When AuAg2In (P3m1) is calculated with r²SCAN, the ρ_0λ within the basal plane is 13.11 10⁻¹⁶ Ω m² and the product of resistivity and electron mean free path along the c direction is 12.79 10⁻¹⁶ Ω m².